orthorhombic HgNiTh (Cmcm) | Meep, on r2SCAN | wire-grid extinction ratio at 248 nm: 24.3 dB | wire-grid transmittance at 248 nm: 49 %
tetragonal Sc5GeTe4 (I4/m) | Meep, on r2SCAN+rVV10 | wire-grid extinction ratio at 248 nm: 31.7 dB | wire-grid transmittance at 248 nm: 44 %
tetragonal Fe2B (I4/mcm) | Meep, on r2SCAN | wire-grid extinction ratio at 248 nm: 27.4 dB | wire-grid transmittance at 248 nm: 45 %
Sc4Ag3Ga (P4/mmm) | Meep, on r2SCAN | wire-grid extinction ratio at 248 nm: 28.5 dB | wire-grid transmittance at 248 nm: 44 %